With HSEsol, we obtain for a two-dimensional crystal of Bi2Te2Se an electron affinity of 4.67 eV.

With DFT-PBEsol, we obtain for the (001) surface of PtAs2 (C2/m) (11.0 Å film) a WF of 4.67 eV.

Calculations on a two-dimensional crystal of ScAsSeTe2 with HSEsol (remark: doubtful) yield an electron affinity of 5.37 eV.

Calculations on a (0001)-oriented TiW2 surface (P-3m1) (film 11.0 angstroms in thickness) with DFT (LDA) yield a WF of 3.83 eV.